Relaxed structures from a DFT study of interstitial O near the interface of SiO2 on the polar faces of 4H-SiC

They can include metastable forms and reference structures, such as a clean host or a free molecule. Learned potentials proposed many of the starting structures, and made any amorphous part.

A periodic cell (C91H8O64Si120, charge -1, net moment 1 μB), relaxed in r2SCAN:
283
Lattice="11.0972 0 0 -0.4268 11.089 0 -0.8096 0.6209 25.9901" pbc="T T T"
C 4.057 4.651 0.488
C 4.928 1.649 0.636
C 3.167 7.644 0.617
C 7.958 1.061 0.729
C 1.885 2.399 0.749
C 0.971 5.316 0.721
C 6.157 6.878 0.689
C 8.275 9.043 0.697
C 2.313 10.579 0.75
C 10.848 0.124 0.758
C 10.009 3.071 0.774
C 7.029 3.908 0.766
C 9.18 6.082 0.803
C 0.181 8.305 0.793
C 5.299 9.833 0.777
Si 3.626 2.915 1.226
Si 2.756 5.87 1.163
Si 6.588 2.194 1.341
Si 5.731 5.144 1.287
Si 7.851 7.337 1.346
Si 4.875 8.101 1.328
Si 1.892 8.837 1.334
Si 7.03 10.337 1.268
Si 1.454 0.681 1.376
Si 0.602 3.591 1.378
Si 8.733 4.334 1.377
Si -0.229 6.602 1.427
Si 9.98 9.514 1.374
Si 4.029 11.061 1.355
Si 9.635 1.382 1.489
C 2.749 5.857 3.115
C 6.588 2.166 3.225
C 3.614 2.914 3.155
C 5.724 5.128 3.186
C 7.872 7.333 3.227
C 4.873 8.089 3.208
C 1.902 8.819 3.222
C 7.031 10.324 3.184
C 4.032 11.053 3.233
C 1.466 0.681 3.254
C 9.597 1.404 3.322
C 0.614 3.625 3.253
C 8.732 4.371 3.251
C -0.226 6.589 3.278
C 9.996 9.538 3.255
Si 5.305 3.401 3.828
Si 2.334 4.14 3.813
Si 7.433 5.608 3.845
Si 4.444 6.357 3.81
Si 1.494 7.084 3.842
Si 6.586 8.586 3.826
Si 6.17 0.442 3.853
Si 3.18 1.192 3.85
Si 0.207 1.91 3.906
Si 8.293 2.644 3.881
Si 10.443 4.859 3.88
Si 9.578 7.819 3.878
Si 3.603 9.322 3.857
Si 0.617 10.041 3.873
Si 8.719 10.768 3.89
C 6.164 0.427 5.749
C 5.307 3.391 5.734
C 2.339 4.135 5.726
C 7.438 5.607 5.737
C 4.447 6.353 5.718
C 1.488 7.085 5.738
C 6.584 8.575 5.729
C 3.181 1.181 5.756
C 0.197 1.906 5.786
C 8.293 2.643 5.762
C 10.438 4.86 5.76
C 9.579 7.818 5.763
C 3.602 9.313 5.753
C 0.617 10.039 5.77
C 8.718 10.765 5.773
Si 5.725 5.124 6.349
Si 1.479 0.679 6.399
Si 9.574 1.407 6.379
Si 6.583 2.15 6.369
Si 3.608 2.904 6.377
Si 0.636 3.64 6.372
Si 8.724 4.373 6.361
Si 2.756 5.856 6.372
Si -0.22 6.59 6.363
Si 7.859 7.34 6.355
Si 4.879 8.078 6.364
Si 1.904 8.809 6.384
Si 10.005 9.543 6.392
Si 7.008 10.289 6.39
Si 4.032 11.035 6.387
C 8.73 4.378 8.24
C 5.725 5.134 8.234
C -0.215 6.602 8.242
C 7.859 7.354 8.234
C 1.48 0.687 8.293
C 9.576 1.41 8.254
C 6.58 2.148 8.255
C 3.612 2.908 8.28
C 0.641 3.646 8.253
C 2.755 5.861 8.273
C 4.882 8.083 8.264
C 1.905 8.815 8.279
C 10.009 9.556 8.28
C 7.01 10.296 8.287
C 4.032 11.039 8.292
Si 10.036 3.127 8.846
Si 6.993 3.883 8.825
Si 9.158 6.136 8.82
Si 7.873 0.936 8.909
Si 4.882 1.676 8.933
Si 1.909 2.421 8.918
Si 4.033 4.634 8.908
Si 1.049 5.365 8.903
Si 6.161 6.853 8.885
Si 3.185 7.583 8.913
Si 0.195 8.323 8.899
Si 8.295 9.068 8.903
Si 5.305 9.8 8.926
Si 2.329 10.538 8.922
Si -0.664 11.286 8.907
C 10.047 3.12 10.709
C 6.991 3.885 10.676
C 9.155 6.149 10.668
C 7.879 0.946 10.822
C 1.912 2.435 10.826
C 4.039 4.648 10.814
C 1.045 5.364 10.817
C 6.164 6.857 10.786
C 3.187 7.585 10.824
C 0.193 8.319 10.79
C 8.298 9.076 10.801
C 5.304 9.798 10.844
C 2.328 10.537 10.824
C -0.662 11.299 10.802
C 4.886 1.689 10.863
Si 8.734 4.386 11.101
Si 1.478 0.702 11.416
Si 6.618 2.207 11.432
Si 5.775 5.118 11.386
Si -0.27 6.585 11.387
Si 7.878 7.33 11.391
Si 1.894 8.803 11.434
Si 10.019 9.569 11.403
Si 7.018 10.303 11.445
Si 9.59 1.45 11.451
Si 3.604 2.947 11.483
Si 0.598 3.64 11.456
Si 2.754 5.865 11.456
Si 4.889 8.067 11.48
Si 4.027 11.037 11.474
C 8.748 4.381 12.826
C 1.498 0.705 13.277
C 6.68 2.265 13.349
C 5.831 5.09 13.271
C -0.322 6.542 13.283
C 7.888 7.31 13.29
C 1.834 8.739 13.313
C 10.035 9.59 13.281
C 7.014 10.308 13.338
C 9.584 1.475 13.433
C 3.579 3.036 13.433
C 0.557 3.641 13.413
C 2.756 5.88 13.369
C 4.908 7.99 13.429
C 4.104 11.311 13.369
Si 7.642 5.473 13.807
Si 9.587 7.843 13.843
Si 6.269 0.571 13.947
Si 8.378 2.927 13.88
Si 5.368 3.436 13.943
Si 10.194 4.819 13.855
Si 4.55 6.243 13.94
Si 1.349 7.031 13.916
Si 0.655 10.065 13.902
Si 8.735 10.797 13.938
Si 3.149 1.324 13.953
Si 0.219 1.886 14.001
Si 2.232 4.228 14.037
Si 6.635 8.552 13.982
Si 3.441 8.829 14.215
O 3.841 10.354 14.437
C 8.726 4.439 15.154
H 1.167 7.02 15.368
O 9.534 7.96 15.48
O 0.772 10.239 15.544
O 6.18 0.566 15.56
O 2.933 1.231 15.589
O 5.529 3.573 15.587
O 4.73 6.066 15.581
O 6.979 8.583 15.616
O 8.743 10.533 15.574
O 0.392 1.644 15.671
O 1.986 4.435 15.668
O 3.144 8.38 15.739
Si 8.486 9.021 16.134
Si 1.57 0.594 16.221
H 8.708 4.472 16.24
Si 5.153 4.822 16.54
Si 6.215 0.743 17.142
H 10.391 1.706 17.098
Si 2.355 4.937 17.164
Si 2.964 8.009 17.29
O 7.451 1.746 17.397
O 3.862 4.414 17.433
O 2.317 6.533 17.39
O 4.879 1.462 17.741
O 6.239 5.217 17.67
O 8.768 8.966 17.701
O 5.962 10.348 17.808
O 1.299 11.48 17.818
O 4.453 8.077 17.907
O 10.035 1.51 17.979
O 1.993 9 18.123
O 1.446 4.274 18.323
Si 8.63 2.137 18.418
O 8.745 3.764 18.511
Si 5.543 9.01 18.637
O 8.974 6.483 18.72
Si 8.399 7.99 18.931
Si 1.48 10.301 18.947
O 6.783 8.033 18.989
Si 4.583 2.161 19.178
Si 5.889 4.994 19.276
O 3.018 2.482 19.418
O 5.492 3.443 19.473
Si 8.728 5.063 19.482
Si 1.861 3.553 19.723
O 0.055 10.084 19.667
O 8.188 1.455 19.816
H 4.844 5.892 19.756
O 4.913 9.491 20.033
O 7.25 5.207 20.131
O 2.55 10.613 20.148
O 5.057 1.077 20.268
O 0.52 2.864 20.317
O 9.032 8.624 20.264
O 9.839 4.834 20.627
Si 4.093 10.708 20.682
Si 10.085 9.716 20.825
O 2.385 4.612 20.867
Si 8.657 1.167 21.326
Si -0.529 3.573 21.349
O 9.254 10.997 21.358
O 1.048 6.693 21.739
O 9.469 2.494 21.795
O -0.222 9.024 22.056
O 7.326 0.917 22.225
Si 1.638 5.242 22.174
O 4.505 10.644 22.245
O 0.394 4.227 22.531
Si 0.202 7.639 22.749
Si 5.6 11.516 23.086
O 9.967 6.807 23.191
O 2.539 5.515 23.486
O 5.194 1.573 23.821
O 1.156 7.924 24.028
O 8.837 4.477 24.087
O 4.117 3.715 24.211
O 9.767 2.051 24.326
O 5.077 6.011 24.294
O 3.937 8.206 24.26
O 6.676 8.264 24.266
O 2.376 10.135 24.32
O 8.697 10.4 24.322
O 6.146 10.663 24.328
O -0.008 11.25 24.325
O 2.606 1.606 24.356
Si 9.591 5.893 24.468
Si 3.68 5.19 24.601
Si 4.062 2.221 24.75
Si 5.319 7.531 24.816
Si 2.442 8.582 24.763
Si 7.314 9.684 24.841
Si 1.492 11.338 24.902
Si 9.628 11.641 24.892
Si 8.793 3.143 25.045
O 7.436 2.166 25.313
O -0.091 5.687 25.276
O 8.549 6.786 25.341
H 0.992 3.032 25.644
H 6.252 4.514 25.662
H -0.651 8.881 25.688
H 4.454 10.466 25.675

A periodic cell (C91H8O64Si120, charge -1, net moment 1 μB), relaxed in r2SCAN:
283
Lattice="11.0972 0 0 -0.4268 11.089 0 -0.8096 0.6209 25.9901" pbc="T T T"
C 4.063 4.641 0.495
C 4.933 1.641 0.644
C 3.175 7.633 0.623
C 7.965 1.049 0.736
C 0.979 5.305 0.727
C 6.163 6.867 0.694
C 8.28 9.033 0.695
C 10.854 0.115 0.759
C 1.893 2.389 0.755
C 10.017 3.059 0.779
C 7.037 3.896 0.771
C 9.188 6.071 0.809
C 0.188 8.294 0.797
C 5.307 9.822 0.781
C 2.321 10.567 0.754
Si 3.632 2.905 1.234
Si 2.763 5.86 1.169
Si 6.595 2.183 1.347
Si 5.739 5.133 1.293
Si 7.859 7.326 1.348
Si 4.883 8.09 1.333
Si 1.9 8.825 1.339
Si 7.038 10.326 1.273
Si 1.462 0.67 1.379
Si 0.61 3.58 1.384
Si 8.741 4.322 1.383
Si -0.221 6.591 1.432
Si 9.987 9.504 1.375
Si 4.036 11.05 1.36
Si 9.642 1.371 1.494
C 2.757 5.846 3.121
C 6.597 2.154 3.231
C 3.622 2.903 3.162
C 5.732 5.115 3.191
C 7.881 7.321 3.23
C 4.882 8.078 3.214
C 1.911 8.808 3.227
C 7.04 10.312 3.189
C 4.039 11.042 3.238
C 1.474 0.67 3.258
C 9.606 1.393 3.328
C 0.622 3.613 3.259
C 8.74 4.358 3.257
C -0.217 6.578 3.284
C 10.005 9.527 3.256
Si 5.313 3.389 3.834
Si 2.342 4.129 3.821
Si 7.442 5.596 3.849
Si 4.453 6.345 3.817
Si 1.503 7.073 3.849
Si 6.595 8.573 3.831
Si 6.178 0.429 3.858
Si 3.187 1.181 3.856
Si 0.215 1.898 3.912
Si 8.301 2.632 3.888
Si 10.451 4.847 3.886
Si 9.587 7.808 3.882
Si 3.612 9.311 3.863
Si 0.626 10.029 3.876
Si 8.729 10.756 3.894
C 5.314 3.377 5.74
C 2.346 4.123 5.733
C 7.446 5.593 5.741
C 4.457 6.339 5.725
C 1.498 7.073 5.745
C 6.595 8.56 5.733
C 6.173 0.412 5.754
C 3.188 1.168 5.762
C 0.204 1.895 5.792
C 8.3 2.629 5.769
C 10.446 4.848 5.767
C 9.59 7.806 5.766
C 3.612 9.3 5.759
C 0.627 10.028 5.773
C 8.729 10.752 5.777
Si 1.487 0.668 6.404
Si 9.582 1.393 6.385
Si 6.588 2.135 6.376
Si 3.615 2.891 6.385
Si 0.644 3.628 6.379
Si 8.73 4.36 6.368
Si 5.734 5.108 6.356
Si 2.765 5.844 6.379
Si -0.21 6.578 6.37
Si 7.871 7.325 6.359
Si 4.89 8.064 6.369
Si 1.914 8.799 6.39
Si 10.017 9.531 6.396
Si 7.02 10.274 6.393
Si 4.041 11.023 6.393
C 8.737 4.362 8.249
C 5.735 5.115 8.241
C -0.203 6.591 8.249
C 7.875 7.335 8.237
C 1.486 0.68 8.298
C 9.582 1.396 8.261
C 6.583 2.13 8.262
C 3.618 2.895 8.29
C 0.648 3.636 8.26
C 2.766 5.85 8.281
C 4.898 8.068 8.268
C 1.918 8.809 8.287
C 10.025 9.543 8.283
C 7.025 10.278 8.287
C 4.042 11.027 8.298
Si 6.999 3.861 8.837
Si 9.175 6.118 8.829
Si 7.876 0.92 8.909
Si 4.884 1.661 8.948
Si 1.914 2.413 8.926
Si 10.043 3.114 8.851
Si 4.042 4.62 8.917
Si 1.059 5.354 8.91
Si 6.179 6.833 8.885
Si 3.199 7.576 8.917
Si 0.212 8.311 8.907
Si 8.315 9.048 8.902
Si 5.321 9.787 8.925
Si 2.337 10.538 8.931
Si -0.654 11.273 8.914
C 10.052 3.106 10.714
C 6.995 3.85 10.691
C 9.181 6.124 10.68
C 7.875 0.924 10.817
C 1.909 2.437 10.836
C 4.045 4.632 10.825
C 1.059 5.357 10.825
C 6.193 6.827 10.782
C 3.208 7.59 10.825
C 0.219 8.31 10.802
C 8.331 9.047 10.797
C 5.331 9.784 10.837
C 2.332 10.557 10.835
C -0.656 11.289 10.81
C 4.875 1.668 10.886
Si 8.738 4.363 11.112
Si 1.473 0.719 11.44
Si 9.576 1.433 11.44
Si 5.784 5.09 11.393
Si -0.244 6.576 11.407
Si 7.909 7.302 11.392
Si 1.917 8.826 11.436
Si 10.047 9.556 11.416
Si 7.055 10.272 11.432
Si 6.604 2.167 11.455
Si 3.595 2.932 11.506
Si 0.596 3.638 11.464
Si 2.77 5.869 11.451
Si 4.929 8.048 11.457
Si 4.042 11.006 11.494
C 8.736 4.344 12.838
C 1.413 0.771 13.306
C 5.83 5.047 13.276
C -0.265 6.55 13.312
C 7.941 7.262 13.29
C 1.922 8.843 13.317
C 10.093 9.574 13.299
C 7.126 10.226 13.31
C 9.52 1.455 13.392
C 6.604 2.154 13.392
C 0.535 3.65 13.432
C 2.776 5.914 13.355
C 4.984 7.967 13.385
C 4.258 10.767 13.4
C 3.542 3.044 13.46
Si 7.638 5.44 13.814
Si 8.329 2.883 13.887
Si 10.184 4.815 13.871
Si 4.572 6.257 13.913
Si 1.429 7.124 13.91
Si 9.63 7.829 13.863
Si 0.69 10.115 13.933
Si 8.785 10.761 13.935
Si 6.328 0.361 13.962
Si 0.093 1.908 13.998
Si 5.338 3.395 13.972
Si 2.2 4.293 14.044
Si 6.705 8.493 13.956
Si 3.652 9.095 14.019
Si 2.861 1.519 14.193
O 3.934 0.363 14.427
C 8.709 4.407 15.164
H 1.271 7.2 15.358
O 9.557 7.945 15.5
O 5.493 3.6 15.61
O 4.767 6.141 15.551
O 6.998 8.546 15.599
O 3.401 8.868 15.639
O 0.783 10.342 15.577
O 8.759 10.503 15.575
O 5.824 11.453 15.582
O 0.04 1.594 15.663
O 1.933 4.589 15.656
O 2.488 1.694 15.78
Si 8.489 8.996 16.143
Si 1.3 0.717 16.317
H 8.687 4.446 16.251
Si 5.16 4.898 16.52
H 10.131 1.6 17.035
Si 6.203 0.718 17.138
Si 2.368 5.165 17.11
Si 3.085 8.259 17.117
O 2.412 6.78 17.158
O 7.352 1.821 17.39
O 3.842 4.568 17.399
O 6.247 5.285 17.65
O 4.809 1.396 17.663
O 8.729 8.942 17.718
O 4.53 8.161 17.823
O 1.502 0.471 17.896
O 6.048 10.401 17.916
O 9.902 1.475 17.972
O 2.11 9.195 18.018
O 1.474 4.588 18.332
Si 8.531 2.153 18.436
O 8.709 3.77 18.544
O 8.916 6.472 18.73
Si 5.551 9.056 18.678
Si 1.438 10.348 18.939
Si 8.365 7.981 18.962
Si 4.519 2.18 19.068
O 6.756 8.063 19.089
Si 5.851 5.003 19.236
O 2.967 2.592 19.255
O 5.473 3.438 19.326
Si 8.669 5.067 19.513
Si 1.865 3.7 19.645
H 4.788 5.874 19.728
O 0.047 9.956 19.652
O 8.099 1.476 19.837
O 4.8 9.523 20.017
O 7.182 5.197 20.142
O 4.963 1.137 20.214
O 0.506 3.004 20.191
O 2.466 10.691 20.17
O 9.021 8.577 20.299
O 9.764 4.863 20.676
Si 4.025 10.771 20.667
Si 10.075 9.678 20.83
O 2.429 4.643 20.869
Si 8.657 1.165 21.312
Si -0.525 3.602 21.307
O 9.243 10.984 21.302
O 9.531 2.463 21.748
O 1.051 6.701 21.743
O -0.24 9.026 22.088
O 7.346 0.93 22.247
Si 1.655 5.251 22.169
O 4.488 10.718 22.218
O 0.415 4.221 22.494
Si 0.201 7.636 22.761
Si 5.605 11.53 23.086
O 9.974 6.792 23.2
O 2.54 5.519 23.494
O 5.221 1.582 23.853
O 1.158 7.916 24.04
O 8.845 4.463 24.091
O 4.101 3.706 24.213
O 9.775 2.041 24.319
O 5.08 5.997 24.302
O 3.945 8.194 24.264
O 6.686 8.245 24.273
O 2.385 10.122 24.325
O 8.695 10.397 24.321
O 6.136 10.633 24.304
O -0.002 11.237 24.331
O 2.617 1.589 24.359
Si 9.598 5.879 24.475
Si 3.679 5.183 24.607
Si 4.066 2.216 24.761
Si 5.326 7.518 24.821
Si 2.449 8.569 24.769
Si 7.313 9.674 24.837
Si 1.499 11.324 24.906
Si 9.633 11.633 24.891
Si 8.804 3.129 25.048
O 7.453 2.146 25.321
O -0.084 5.672 25.282
O 8.557 6.77 25.348
H 1.001 3.023 25.65
H 6.26 4.503 25.666
H -0.642 8.868 25.692
H 4.464 10.455 25.68

A periodic cell (C91H8O64Si120, charge -2), relaxed in r2SCAN:
283
Lattice="11.0972 0 0 -0.4268 11.089 0 -0.8096 0.6209 25.9901" pbc="T T T"
C 4.059 4.655 0.482
C 4.932 1.653 0.63
C 3.17 7.651 0.616
C 7.96 1.068 0.731
C 1.891 2.405 0.747
C 0.975 5.321 0.722
C 6.16 6.882 0.687
C 8.278 9.048 0.696
C 2.316 10.586 0.748
C 10.851 0.129 0.755
C 10.012 3.077 0.77
C 7.031 3.913 0.764
C 9.183 6.087 0.801
C 0.184 8.31 0.792
C 5.302 9.837 0.775
Si 3.632 2.919 1.228
Si 2.762 5.875 1.164
Si 6.587 2.202 1.343
Si 5.731 5.147 1.29
Si 7.854 7.342 1.347
Si 4.879 8.105 1.331
Si 1.894 8.843 1.334
Si 7.033 10.342 1.273
Si 1.456 0.688 1.378
Si 0.605 3.593 1.38
Si 8.736 4.338 1.375
Si -0.227 6.607 1.428
Si 9.983 9.519 1.376
Si 4.032 11.067 1.354
Si 9.641 1.387 1.49
C 2.752 5.858 3.113
C 6.588 2.168 3.224
C 3.615 2.915 3.156
C 8.733 4.372 3.248
C 5.725 5.13 3.186
C 7.874 7.334 3.226
C 4.875 8.092 3.208
C 1.904 8.82 3.221
C 7.033 10.324 3.184
C 4.034 11.056 3.231
C 1.468 0.681 3.255
C 9.599 1.407 3.321
C 0.615 3.627 3.251
C -0.225 6.592 3.277
C 9.998 9.541 3.255
Si 5.306 3.401 3.825
Si 2.333 4.14 3.814
Si 7.433 5.608 3.845
Si 4.445 6.359 3.809
Si 1.496 7.082 3.842
Si 6.586 8.586 3.826
Si 6.172 0.441 3.853
Si 3.18 1.192 3.851
Si 0.208 1.91 3.902
Si 8.293 2.642 3.882
Si 10.445 4.859 3.879
Si 9.579 7.82 3.877
Si 3.605 9.323 3.857
Si 0.619 10.041 3.872
Si 8.719 10.771 3.89
C 6.162 0.42 5.748
C 5.306 3.383 5.733
C 2.338 4.127 5.726
C 7.436 5.601 5.735
C 4.445 6.346 5.717
C 1.486 7.077 5.737
C 6.583 8.567 5.729
C 3.18 1.172 5.756
C 0.195 1.899 5.785
C 8.292 2.637 5.761
C 10.437 4.854 5.758
C 9.578 7.811 5.762
C 3.601 9.305 5.752
C 0.616 10.031 5.769
C 8.717 10.758 5.773
Si 5.725 5.118 6.349
Si 1.479 0.673 6.399
Si 9.573 1.401 6.379
Si 6.582 2.144 6.37
Si 3.607 2.897 6.377
Si 0.636 3.634 6.372
Si 8.722 4.367 6.359
Si 2.754 5.85 6.371
Si -0.22 6.583 6.363
Si 7.857 7.334 6.356
Si 4.878 8.071 6.365
Si 1.904 8.802 6.383
Si 10.004 9.538 6.391
Si 7.007 10.284 6.391
Si 4.031 11.027 6.386
C 8.731 4.376 8.24
C 5.726 5.133 8.235
C -0.215 6.601 8.243
C 7.86 7.352 8.236
C 1.481 0.686 8.293
C 9.576 1.409 8.256
C 6.581 2.147 8.257
C 3.613 2.907 8.281
C 0.641 3.644 8.254
C 2.756 5.859 8.274
C 4.883 8.082 8.265
C 1.906 8.812 8.279
C 10.009 9.555 8.279
C 7.01 10.295 8.288
C 4.033 11.038 8.292
Si 10.036 3.128 8.848
Si 6.995 3.883 8.828
Si 9.159 6.133 8.823
Si 7.873 0.936 8.91
Si 4.883 1.674 8.934
Si 1.91 2.42 8.917
Si 4.035 4.634 8.908
Si 1.05 5.364 8.903
Si 6.162 6.853 8.886
Si 3.186 7.582 8.913
Si 0.197 8.323 8.899
Si 8.297 9.068 8.903
Si 5.306 9.799 8.926
Si 2.331 10.538 8.923
Si -0.662 11.284 8.907
C 10.048 3.126 10.712
C 6.997 3.89 10.679
C 9.157 6.151 10.673
C 7.882 0.951 10.825
C 1.916 2.439 10.826
C 4.042 4.652 10.813
C 1.047 5.367 10.818
C 6.167 6.86 10.788
C 3.19 7.589 10.826
C 0.197 8.323 10.789
C 8.301 9.081 10.8
C 5.307 9.802 10.845
C 2.332 10.541 10.825
C -0.659 11.301 10.8
C 4.889 1.69 10.862
Si 8.737 4.391 11.111
Si 1.48 0.705 11.415
Si 6.619 2.213 11.434
Si 5.778 5.118 11.389
Si -0.27 6.589 11.389
Si 7.883 7.333 11.393
Si 1.896 8.806 11.433
Si 10.022 9.571 11.402
Si 7.022 10.306 11.445
Si 9.597 1.454 11.452
Si 3.61 2.95 11.481
Si 0.599 3.64 11.457
Si 2.757 5.867 11.454
Si 4.892 8.069 11.479
Si 4.03 11.04 11.472
C 8.749 4.38 12.838
C 1.502 0.702 13.278
C 5.832 5.09 13.275
C -0.32 6.542 13.283
C 7.89 7.309 13.293
C 1.835 8.736 13.314
C 10.036 9.591 13.282
C 7.016 10.307 13.34
C 9.587 1.475 13.433
C 6.682 2.265 13.352
C 3.579 3.034 13.432
C 0.559 3.639 13.413
C 2.757 5.878 13.369
C 4.909 7.989 13.431
C 4.107 11.311 13.37
Si 7.642 5.475 13.818
Si 9.589 7.843 13.837
Si 6.273 0.572 13.946
Si 8.38 2.922 13.894
Si 5.368 3.435 13.935
Si 10.199 4.82 13.864
Si 4.551 6.242 13.938
Si 1.348 7.028 13.914
Si 0.656 10.063 13.899
Si 8.737 10.8 13.937
Si 3.151 1.323 13.951
Si 0.222 1.885 13.993
Si 2.233 4.226 14.033
Si 6.638 8.55 13.98
Si 3.441 8.827 14.212
O 3.841 10.352 14.436
C 8.729 4.436 15.165
H 1.171 7.017 15.368
O 9.537 7.96 15.479
O 0.773 10.235 15.545
O 6.176 0.56 15.562
O 2.936 1.228 15.59
O 5.521 3.568 15.586
O 4.721 6.064 15.584
O 6.979 8.584 15.619
O 8.746 10.533 15.576
O 0.393 1.641 15.669
O 1.998 4.426 15.67
O 3.147 8.387 15.743
Si 8.488 9.02 16.128
Si 1.571 0.593 16.214
H 8.713 4.471 16.251
Si 5.153 4.819 16.535
Si 6.208 0.742 17.14
H 10.382 1.697 17.079
Si 2.36 4.936 17.16
Si 2.965 8.007 17.288
O 7.44 1.748 17.404
O 3.867 4.417 17.443
O 2.318 6.532 17.392
O 4.872 1.46 17.74
O 6.24 5.213 17.668
O 8.767 8.964 17.699
O 5.957 10.35 17.814
O 1.302 11.477 17.815
O 4.453 8.072 17.911
O 10.031 1.513 17.965
O 1.996 8.995 18.13
O 1.447 4.276 18.321
Si 8.627 2.134 18.415
O 8.741 3.761 18.52
Si 5.541 9.01 18.638
O 8.97 6.481 18.722
Si 8.398 7.99 18.928
Si 1.481 10.3 18.943
O 6.783 8.035 18.993
Si 4.579 2.16 19.176
Si 5.885 4.991 19.27
O 3.015 2.481 19.42
O 5.49 3.44 19.475
Si 8.722 5.062 19.485
Si 1.859 3.556 19.721
O 0.054 10.085 19.664
O 8.194 1.447 19.813
H 4.841 5.889 19.753
O 4.909 9.488 20.034
O 7.243 5.207 20.131
O 2.548 10.613 20.149
O 5.055 1.075 20.265
O 0.516 2.869 20.313
O 9.035 8.623 20.261
O 9.833 4.837 20.632
Si 4.092 10.707 20.683
Si 10.087 9.714 20.824
O 2.385 4.613 20.865
Si 8.658 1.164 21.325
Si -0.53 3.575 21.35
O 9.255 10.994 21.358
O 1.048 6.692 21.736
O 9.469 2.493 21.79
O -0.217 9.022 22.051
O 7.324 0.917 22.218
Si 1.641 5.242 22.174
O 4.507 10.644 22.245
O 0.397 4.226 22.528
Si 0.207 7.639 22.751
Si 5.6 11.519 23.088
O 9.97 6.81 23.189
O 2.543 5.516 23.483
O 5.191 1.58 23.811
O 1.165 7.927 24.023
O 8.846 4.48 24.079
O 4.12 3.72 24.202
O 2.607 1.612 24.348
O 9.764 2.053 24.322
O 5.076 6.019 24.286
O 3.94 8.216 24.258
O 6.676 8.272 24.261
O 2.374 10.141 24.314
O 8.697 10.406 24.317
O 6.149 10.67 24.326
O -0.007 11.258 24.322
Si 9.594 5.897 24.47
Si 3.684 5.194 24.604
Si 4.062 2.227 24.751
Si 5.321 7.537 24.818
Si 2.446 8.59 24.767
Si 7.316 9.689 24.844
Si 1.493 11.345 24.903
Si 9.63 11.646 24.894
Si 8.793 3.148 25.045
O 7.434 2.177 25.309
O -0.087 5.696 25.273
O 8.55 6.792 25.337
H 0.998 3.039 25.642
H 6.256 4.519 25.659
H -0.649 8.885 25.687
H 4.457 10.471 25.674
